GGA-PBEsol gives LaRu3GeSi (space group P63/mmc) a density ρ of 8.979 g/cc, a ⟨dNN⟩ of 2.584 Å, a lattice constant a of 5.604 Å and a c-axis lattice parameter of 7.382 Å. rev-vdW-DF2 gives AsGaSe2Te (space group Cm) a density ρ of 5.871 g/cc, a ⟨dNN⟩ of 2.657 Å, a lattice constant a of 18.95 Å, a lattice parameter b of 3.857 Å, a c-axis lattice parameter of 6.710 Å and a conventional unit cell angle β of 97.03 degrees. DFT-LDA gives CaHfH6 (space group C2/m) a density ρ of 6.288 g/cc, a ⟨dNN⟩ of 1.968 Å, a lattice constant a of 6.419 Å, a lattice parameter b of 3.234 Å, a c-axis lattice parameter of 6.409 Å and a conventional unit cell angle β of 116.9 degrees. PBE+D3(BJ) predicts that CdI2-type VTe2 has a density ρ of 7.231 g/cc, a ⟨dNN⟩ of 2.676 Å, a lattice constant a of 3.575 Å, a c-axis lattice parameter of 6.353 Å and a ⟨dNN⟩ (V site, 6-fold coordination) of 2.676 Å. Experiment gives it a = 3.689, c = 6.405 Å (CdI2 type). GGA-PBE predicts that HfNb3C4 (space group P-43m) has a density ρ of 7.209 g/cc, a ⟨dNN⟩ of 2.103 Å, a lattice constant a of 4.882 Å and a ⟨dNN⟩ (Nb site, 4-fold coordination) of 2.092 Å. GGA-PBE predicts that PbCaFe2O6 (space group P4/mmm) has a density ρ of 6.683 g/cc, a ⟨dNN⟩ of 2.064 Å, a lattice constant a of 3.835 Å, a c-axis lattice parameter of 7.685 Å and a ⟨dNN⟩ (Pb site, 12-fold coordination) of 2.755 Å. GGA-PBEsol gives ordered In1.5Al0.5O3 (space group R3) a density ρ of 6.710 g/cc, a ⟨dNN⟩ of 1.996 Å, a lattice constant a of 5.337 Å, a c-axis lattice parameter of 14.07 Å and a ⟨dNN⟩ (Al site, 6-fold coordination) of 1.950 Å. GGA-PBEsol predicts that Ba2ZrTiO6 (space group Fm-3m) (+1% uniaxial strain along [001]) has a density ρ of 6.213 g/cc, a ⟨dNN⟩ of 2.174 Å, a minimum first-shell coordination distance d_min of Ti of 1.977 Å, a maximum distance from Ti to its first-shell neighbors of 2.007 Å and a mean transverse strain ε_trans of -0.229 %. GGA-PBEsol predicts that InB2P3 (space group Cmcm) has a density ρ of 3.408 g/cc, a ⟨dNN⟩ of 1.988 Å, a lattice constant a of 3.138 Å, a lattice parameter b of 28.09 Å, a c-axis lattice parameter of 5.071 Å and a ⟨dNN⟩ (In site, 5-fold coordination) of 2.796 Å. GGA-PBEsol gives NiAs-type TiAs a density ρ of 5.953 g/cc, a ⟨dNN⟩ of 2.578 Å, a lattice constant a of 3.605 Å, a c-axis lattice parameter of 6.085 Å and a ⟨dNN⟩ (Ti site, 8-fold coordination) of 2.694 Å. Experiment gives it a = 3.64, c = 6.15 Å (β, NiAs type). GGA-PBE gives CaAl2ZrO6 (space group R32) a density ρ of 4.603 g/cc, a ⟨dNN⟩ of 1.953 Å, a lattice constant a of 5.258 Å, a c-axis lattice parameter of 12.71 Å and a ⟨dNN⟩ (Ca site, 12-fold coordination) of 2.649 Å. rev-vdW-DF2 predicts that HfSSe (space group P3m1) has a density ρ of 6.851 g/cc, a ⟨dNN⟩ of 2.587 Å, a lattice constant a of 3.673 Å, a c-axis lattice parameter of 6.005 Å and a ⟨dNN⟩ (Hf site, 6-fold coordination) of 2.609 Å. GGA-PBE gives BAlAsSb (space group Pmm2) a density ρ of 4.585 g/cc, a ⟨dNN⟩ of 2.311 Å, a lattice constant a of 3.829 Å, a lattice parameter b of 3.884 Å, a c-axis lattice parameter of 5.712 Å and a ⟨dNN⟩ (As site, 2-fold coordination) of 2.232 Å. GGA-PBEsol predicts that ordered AlSb0.25P0.75 (space group P-43m) (+1% axial strain in the [001] direction) has a density ρ of 2.971 g/cc, a ⟨dNN⟩ of 2.427 Å, a minimum first-shell coordination distance d_min of Sb of 2.575 Å, a maximum distance from Sb to its first-shell neighbors of 2.575 Å and a mean transverse strain ε_trans of -0.334 %. GGA-PBE predicts that TaNiGe (space group P4/nmm) has a density ρ of 10.93 g/cc, a ⟨dNN⟩ of 2.507 Å, a lattice constant a of 3.841 Å, a c-axis lattice parameter of 6.434 Å and a ⟨dNN⟩ (Ni site, 9-fold coordination) of 2.684 Å. GGA-PBEsol gives MoGeSi (space group I4mm) a density ρ of 7.742 g/cc, a ⟨dNN⟩ of 2.617 Å, a lattice constant a of 3.246 Å, a c-axis lattice parameter of 8.008 Å and a ⟨dNN⟩ (Mo site, 10-fold coordination) of 2.653 Å.